{"compound": "Tl2Se2O5", "space_group": "P1", "method": "hybrid DFT (HSE06)", "unit-cell edge length a [Å]": 4.999, "lattice constant b [Å]": 6.320, "lattice constant c [Å]": 7.570}